Calculations on AsN2F5 (space group Immm) with r²SCAN (remark: doubtful: it includes the strain energy of another functional's geometry) yield a formation energy from the elements of -1.62 eV atom⁻¹.

With HSE06, we obtain for hexagonal diamond Si (space group P63/mmc) (+2% biaxial strain in the (11-20) plane, other dimensions held) a calculated direct gap Eg,dir of 1.563 eV, an energy difference ΔE with respect to the unstrained lattice of 12.06 meV atom⁻¹ and a mean in-plane stress (negative in compression) of 4.609 GPa. Experimentally, unstrained Si (Fd-3m) has a smallest direct gap of 3.4 eV (300 K).

Calculations on NiMg2O3 (space group Immm) ([100] axis strained uniaxially by -1.5%) with OFR2 yield a net magnetization of 0.00 μ_B/atom.

With PBEsol, we obtain for VMoS2Se2 (space group P-6m2) a DOS within ~0.2 eV of EF of 0.441 states/eV per atom, an electron spin polarization in an energy window around EF of -39.94 % and a highest spin moment of any atom of 0.695 μB.

With PET-OMat-S (machine-learned potential), we obtain for InGa2BSb3P (space group Cm) a V/N of 26.1 Å³ per atom.

With HISS+SOC, we obtain for Ga3AlN3As (space group Pm) (remark: doubtful) a calculated band-gap energy of 0.38 eV.

Calculations on Na2YBiO4 (space group P2/m) (at 5 GPa) with HSE06 yield a calculated direct gap Eg,dir of 3.486 eV.

Calculations on Cd2Cs2SSe2 (space group C2/m) (-2% (100) biaxial strain) with SevenNet-0+D3(BJ) (machine-learned potential) yield an energy difference ΔE with respect to the unstrained lattice of 2.870 meV atom⁻¹ and a mean in-plane stress (negative in compression) of -0.689 GPa.

With r²SCAN, we obtain for AlCu2Ta (space group P4/mmm) a K0 of 169 GPa.

Calculations on Mg4KSb3 (space group R-3m) (+3% (0001) biaxial strain) with MACE-MPA-0+D3(BJ) (machine-learned potential) yield a lowest ω_opt(Γ) (< 0 if imaginary) of 47.08 cm⁻¹.

With HSE06, we obtain for Cd3Mg2S5 (space group R3m) (external pressure of 1 GPa) a calculated direct gap Eg,dir of 2.761 eV.

With HSE06, we obtain for Be5MgS2Te4 (space group P3m1) (uniaxial ε_[0001] = +3%, ε⊥ = 0) a lowest ω_opt(Γ) (< 0 if imaginary) of 35.20 cm⁻¹.

Calculations on Al2GaP2As (space group I-4m2) ([110] axis strained uniaxially by +4.5%) with PET-MAD-S 1.6 (machine-learned potential) yield a V/N of 21.6 Å³ per atom.

Calculations on Ag2Rb2SeTe (space group P-6m2) with SCAN+rVV10 yield a V/N of 31.2 Å³ per atom.

Calculations on ZrHfSbP (space group R3m) with PBEsol+SOC (remark: doubtful: it includes the strain energy of another functional's geometry) yield a formation energy from the elements of -1.10 eV atom⁻¹.

With HISS, we obtain for SnPb2Si (space group R3m) a calculated band-gap energy of 0.00 eV.

With HSE06, we obtain for ZnAg2SiS2Se2 (space group Fmm2) (in the Ag2CdSiS2Se2 lattice) a calculated direct gap Eg,dir of 1.488 eV.

With r²SCAN, we obtain for dhcp Pd (space group P6_3/mmc) ([11-20] axis strained uniaxially by +0.8%) an average strain perpendicular to the loading direction of -0.346 %.

Calculations on wolframite-type TaScO4 (space group P2/c) with HSE06 yield a unit cell dimension a of 4.801 angstrom, a unit-cell edge length b of 5.686 angstrom, a unit-cell edge length c of 5.109 angstrom, a theoretical density of 6.906 g/cc, a mean NN distance of 1.951 angstrom and a β (conventional cell) of 91.44 degrees.

With HSE06, we obtain for AlGa7N4P4 (space group P3m1) (remark: doubtful: it includes the strain energy of another functional's geometry) a formation energy from the elements of -0.35 eV atom⁻¹.

With SevenNet-0 (machine-learned potential), we obtain for Al2In3P4Sb (space group Imm2) (uniaxial ε_[100] = +1.6%, ε⊥ = 0) an energy difference ΔE with respect to the unstrained lattice of 1.936 meV atom⁻¹ and a σ_uniaxial (tensile > 0) of 1.492 GPa.

With PET-OMat-S (machine-learned potential), we obtain for Sc2VZnN (space group P4/mmm) an elastic modulus C44 of 75.40 GPa, a VRH Poisson's ratio of 0.236, a longitudinal sound speed in the polycrystalline material of 6.884 km s⁻¹, a transverse acoustic velocity vT in polycrystalline form of 4.044 km s⁻¹ and an elastic Debye temperature θD of 535.2 K.

With mBEEF, we obtain for PbFCl-type LaSeF (space group P4/nmm) a me* of 0.56 m0.

Calculations on WScMgCaO6 (space group Cm) with HSE06 yield a DOS within ~0.4 eV of EF of 0.212 states/eV per atom, a frequency of the highest optical mode at Γ in the computed cell of 813.2 cm⁻¹ and a mixing energy relative to Ca2ScWO6 and Mg2ScWO6 in the C2/m structure of 13.36 meV atom⁻¹.